Computed values

According to GGA-PBEsol, the Ta_Hf defect in HfIrAl5 (P4/mmm) (sublattice concentration 1/4) has a substitution energy of 1.20 eV.
At the LDA level, the Sb_As defect in cadmium diarsenide (I4122) (sublattice concentration 1/16) (remark: doubtful: it includes the strain energy of another functional's geometry) shows a substitution energy of 0.20 eV.
According to GGA-PBEsol, I substituting for Se (5-fold site) in CaY2Se4 (P2/m) (1 in 16) has a substitution energy of 0.93 eV.
At the SOGGA11 level, the Sb_Ti defect (site 3 of 3) in PbTi3O7 (P21/m) (sublattice concentration 1/12) (remark: doubtful: it includes the strain energy of another functional's geometry) shows a substitution energy of 5.99 eV.
At the LDA level, the Cd_Ca defect (4-fold site) in Ca3SnF2 (Cmcm) (sublattice concentration 1/12) shows a substitution energy of 2.84 eV.
According to LDA, the Re_Si defect in ditantalum silicide (I4/mcm) (sublattice concentration 1/8) (remark: doubtful: it includes the strain energy of another functional's geometry) has a substitution energy of 2.16 eV.
At the GGA-PBEsol level, the Bi_Se defect (next to 1 Cu and 2 Sc) in BaScCuSe3 (P21/m) (sublattice concentration 1/12) shows a substitution energy of 3.17 eV.
At the r²SCAN level, Au substituting for Ti in D022 TiAl3 (I4/mmm) (1 in 9) shows a substitution energy of 1.73 eV.